Calculated properties

## AgAuSe3Si (Cc), temperature: 600, bands: hse06, carriers: electrons, doping: 19
perturbation theory (r²SCAN) results
electronic permittivity, as AMSET was given it: 8.0

## Mg3Sb2 (magnesium antimonide) (I-42d), temperature: 300, bands: hse06, carriers: electrons, doping: 19
perturbation theory (r²SCAN) results
electronic permittivity, as AMSET was given it: 8.4

## YAuTe2 (yttrium gold telluride) (P3m1), temperature: 900, bands: hse06, carriers: holes, doping: 19
perturbation theory (r²SCAN) results
electronic permittivity, as AMSET was given it: 12.9

## GaGeNO2 (C2/m), temperature: 300, bands: hse06, carriers: electrons, doping: 19
perturbation theory (r²SCAN) results
electronic permittivity, as AMSET was given it: 4.5

## CsSn3Sb3 (Pnma), temperature: 900, bands: hse06, carriers: electrons, doping: 19
perturbation theory (r²SCAN) results
electronic permittivity, as AMSET was given it: 12.3

## Ba3GaN3 (P63/m), temperature: 900, bands: hse06, carriers: electrons, doping: 19
perturbation theory (r²SCAN) results
electronic permittivity, as AMSET was given it: 6.8

## BaTa2Se4 (barium tantalum selenide) (Pbcm), temperature: 600, bands: hse06, carriers: holes, doping: 19
perturbation theory (r²SCAN) results
electronic permittivity, as AMSET was given it: 11.9

## Cu4WO5 (I-4), temperature: 600, bands: hse06, carriers: holes, doping: 19
perturbation theory (r²SCAN+U) results
electronic permittivity, as AMSET was given it: 5.7